Calculated properties

| compound | symmetry | system | functional | remark | result | observed |
|---|---|---|---|---|---|---|
| rhombohedral NdAl3C3 | R3m | - | r²SCAN+rVV10 | 4f moments left out | net magnetization 0.00 μB/atom | - |
| Ba$_3$Ir$_2$O$_9$ | R$\bar{3}$c, no. 167 | ion: Cu, by: interstitial, directions: 1 | r²SCAN (on a learned potential's structures, which DFT didn't relax again where its forces were small, with any size correction from that potential's own relaxations) | here with no correction for the supercell's size | copper interstitial migration energy along the most favorable pathway 1.06 eV | - |
| MnSi$_2$ | I4/mmm, no. 139 | (110) facet | PBEsol | - | WF 4.58 eV | - |
| Mg$_5$InAl$_9$Te$_{20}$ | I$\bar{4}$, no. 82 | - | r²SCAN+rVV10 | - | E$_f$ -0.68 eV atom⁻¹ | - |
| CsVO3 | Pbcm | - | HSE06 | - | theoretical E$_g$^dir 4.73 eV; theoretical energy gap including spin-orbit interaction 4.71 eV | optical gap 3.37 eV (powder, indirect, Tauc plot) |
| LaCu$_3$ | R$\bar{3}$m, no. 166 | - | r²SCAN+rVV10 | - | G-modulus 30 GPa; E 80 GPa | - |
| Nb2MoO6(SO4)2 | R-3 | - | HSE06 | - | theoretical E$_g$^dir 2.80 eV; theoretical energy gap including spin-orbit interaction 2.75 eV | - |
| HfTaCuAl$_3$ | R3m, no. 160 | - | r²SCAN | - | spin polarization of the current (negative for minority spin) 0.00 %; lowest plasma frequency ω$_p$ along any direction 2.65 eV; intraband plasma frequency maximised over crystal directions 2.79 eV; electron mean free path–resistivity product λρ_0 23.1 10⁻¹⁶ Ω m²; resistivity–mean free path product along the most favorable axis 22.2 10⁻¹⁶ Ω m²; product of bulk resistivity and mean free path along the least favourable axis 25.3 10⁻¹⁶ Ω m² | - |
| ScInTe$_2$ | R$\bar{3}$m, no. 166 | - | r²SCAN+rVV10 | - | volume 30.1 Å³/atom | - |
| TaVO$_4$ | Cmmm, no. 65 | - | r²SCAN | - | net magnetization 0.00 μB/atom | - |
| Cu$_2$NiSn | Pmn2$_1$, no. 31 | - | HSE06 | - | theoretical band-gap energy 0.00 eV | - |
| PdCu$_{47}$Ge$_6$ | P1, no. 1 | (001) facet | the study of adsorption in HSE06 (starting from r²SCAN's structures) | on one of two sides that nearly tie | DFT-HSE06 adsorption energy of atomic hydrogen 0.35 eV; HSE06 adsorption energy of H relative to that of CO 0.87 eV | - |
| Li$_4$Bi$_3$SbSe$_8$ | P3m1, no. 156 | - | r²SCAN | - | electronic contribution to the dielectric constant from r2SCAN 9.22 | - |
| Ba4Sr4Y4Al3SiO17N2F | Cm | - | HSE06 | - | theoretical band-gap energy 3.75 eV | - |
| Ba$_3$InN | Pm$\bar{3}$m, no. 221 | (111) facet | r²SCAN | - | WF 2.44 eV | - |
| PbBi$_2$O$_4$ | C2/m, no. 12 | (001) facet | r²SCAN+rVV10 | - | E$_{surf}$ 0.22 J/m2 | - |